Calculated properties

orthorhombic Nb6MoCo5 in Immm was studied in MACE-MPA-0 (machine-learned potential), where its heat of formation equals 0.0 eV/atom.
Within r2SCAN+rVV10, monoclinic InSc3STe5 in Cm is found to have a harmonic mean of the directional hole effective masses of 0.443 m_0, a GH of 17.46 GPa, a Young's modulus (Voigt–Reuss–Hill average) of 43.27 GPa and a polycrystalline Poisson's ratio ν (Hill average) of 0.239.
Hf3Ga2 in P4/mbm was studied in optB88-vdW, where its electronic DOS in a window of about ±0.2 eV centered on the Fermi energy equals 1.040 states/eV per atom.
orthorhombic Cd2SnSiAs4 in Aem2 was studied in PET-OMAD-S (machine-learned potential), where its heat of formation equals -0.1 eV/atom.
Within HSE06, triclinic FeWO4 in P-1 (lattice fixed to that of CuWO4) is found to have a calculated bandgap of 2.0 eV.
cubic ZrCo5 in F-43m was studied in LDA, where its lowest Γ-point phonon frequency excluding acoustic modes (imaginary reported as negative) equals 117.6 cm⁻¹.
orthorhombic SrCaPb2Te4 in Imma (Imma-type order, 46% pairs of dissimilar atoms) was studied in HSE06, where its heat of formation equals -1.2 eV/atom.
Hf5MoCo4 in P4/mmm was studied in PBEsol, where its volume per atom equals 16 A^3/atom.
Within PET-MAD-S 1.6 (machine-learned potential), tetragonal BaCrO4 in I4_1/a (uniaxially strained by -0.5% along [100]) is found to have a strain energy per atom of 0.048 meV/atom and a longitudinal stress in uniaxial tension (+) or compression (−) of -0.189 GPa.
trigonal Cs2YScSe4 in P-3m1 (+2.4% isotropic strain within the (11-20) plane) was studied in HSE06, where its volume per atom equals 32 A^3/atom.
Within PET-OMat-S+D3(BJ) (machine-learned potential), monoclinic Cs2UO2Cl4 in C2/m (+1.5% isotropic strain within the (010) plane) is found to have a strain energy per atom of 1.011 meV/atom and a mean in-plane stress σ∥ (positive = tensile) of 0.372 GPa.
trigonal W2Ta2S5Te3 in P3m1 was studied in r2SCAN+rVV10, where its calculated bandgap equals 0.0 eV.